DFT results

| crystal | space group | case | functional | result | measured |
|---|---|---|---|---|---|
| orthorhombic lanthanum gallate | - | single point on the r2SCAN geometry | evGW0 | theoretical min. direct gap 6.22 eV | band gap 4.4 eV (orthorhombic perovskite) |
| α-WB | I41/amd | - | revTPSS | c33 626 GPa; c44 247 GPa; c66 281 GPa | - |
| monoclinic GdCOB | Cm | - | HSE06+D3 | shear modulus (isotropic average) 45.2 GPa; orientation-averaged Young's modulus 119 GPa; ν (polycrystalline) 0.322; c11 182 GPa; c12 71.8 GPa; c13 89.1 GPa | - |
| monoclinic aluminum bromide | P21/c | - | BEEF-vdW | unit-cell parameter a 7.951 Å; b 7.297 Å; lattice constant c 10.697 Å; lattice angle β 97.62 ° | - |